rSCAN run on manganous chloride (MnCl2) [C2/m, no. 12] finished: maximum atom-resolved spin moment = 4.509 Bohr magnetons